DFT results

According to DFT (r2SCAN), a (010) film of CaZr5N6 (about 15 Å thick ({110} on the underlying cubic axes), with O for the outermost N) has a work function φ of 3.20 eV. According to DFT-PBEsol, the (10-11) face of intermetallic Mg3Pd4Al2 (P-3m1) (10.3 Å film) has a work function φ of 4.00 eV.